Task: estimate the r2SCAN meta-GGA result for rocksalt potassium fluoride.
Answer: electron effective mass m* 0.55 m_e

Q: What does DFT (PBEsol) give for VMoO2 [P-3m1] (remark: doubtful: it includes the strain energy of another functional's geometry)?
A: The E_f is -1.48 eV/atom.